According to r²SCAN+D3(BJ), In4Ga2ScAlN8 (C2, no. 5) has a computed band gap of 1.58 eV.
At the HSE06@PBE level, a (110) slab of B2 caesium bromide (12.0 Å film) shows a computed band gap of 5.06 eV. In experiments on bulk CsBr (Pm-3m), the band gap is 7.18 eV.
At the PBEsol level, a (110) slab of CsCl-type IrAl (12.7 Å film) shows a computed band gap of 0.00 eV.
According to HSE06@PBE, β-quartz silicon dioxide has a computed band gap of 7.36 eV. When SiO2 (phase not stated) is measured, the band gap is 9.0 eV (indirect).
At the HSE06@PBE level, a (110) slab of chalcopyrite cadmium tin diphosphide (6.3 Å film) shows a computed band gap of 1.14 eV. In the lab, bulk CdSnP2 (chalcopyrite, I-42d) shows a band gap of 1.17 eV (298 K, direct).
At the HSE06 level, the (010) surface of LuTaO4 (Pc) (15.1 Å film) shows a computed band gap of 5.41 eV.
According to HSE06, a (110) slab of rock-salt tin(II) selenide (4.2 Å film) has a computed band gap of 1.77 eV. When bulk SnSe (orthorhombic, Pnma) is measured, the band gap is 0.9 eV.
According to PBEsol, PbGeSi (C2, no. 5) has a computed band gap of 0.00 eV.
According to r²SCAN+D3(BJ), a (11-20) slab of InGaNAs (R3m, no. 160) (7.4 Å film) has a computed band gap of 0.26 eV.
According to vdW-DF-cx, a (11-20) slab of LiCrSSe (R3m, no. 160) (5.4 Å film) has a computed band gap of 0.00 eV.
According to r²SCAN+D3(BJ), a (001) slab of Sr2AuC (about 10 Å thick, with Al for the outermost Au) has a computed band gap of 0.00 eV.
At the PBE level, a (11-20) slab of InGaAlP3 (P3m1, no. 156) (5.9 Å film) shows a computed band gap of 0.57 eV.